First-principles data

According to r²SCAN+rVV10, a film of rhombohedral RbErO2 (0001) on trigonal PtS2 (0001) has a work of separation W_sep of 0.417 J/m^2, a shortest distance across the interface of 3.56 Å and an interfacial dipole of -3.52 eV. At the r²SCAN+rVV10 level, R-3 Mo3Te4(01-12) on F-43m BN(110) (remark: this method failed a lab check: work of separation) shows a work of separation W_sep of 0.236 J/m^2.